First-principles data

Crystal; Method; ΔV (doped − undoped) [Å3]; Residual energy (dopant removed) [eV]; Magnitude of the volume change remaining once the dopant is removed [Å3]
S for Ge in plane 1 (site 7, with 3 Ti, 2 Ge and 1 Si as neighbours) at a contact of amorphous Ti0.50(Si,Ge)0.50 on Si0.5Ge0.5, wide sample 3; r2SCAN; 3.32; 0.0010; 0.26
sample 15 of Si0.5Ge0.5 contacted by amorphous Ti0.50(Si,Ge)0.50 with the Si atom at site 1 of plane 2 (adjacent to 2 Ge and 2 Si) replaced by P; r2SCAN; 0.0874; 0.00077; 0.10